Simulation summary

rVV10 gives CSe2 in P42/mnm (at 4 GPa) a volume of 23.1 Å^3/atom.
PBEsol gives CaSr2PdO5 in Immm a volume of 14.2 Å^3/atom.
r²SCAN gives Mg2SnS2Te in P3m1 a volume of 22.7 Å^3/atom.
PET-MAD-S 1.6 (machine-learned potential) gives monoclinic Sr₂CaIn₂As₄ in C2/m a volume of 27.2 Å^3/atom.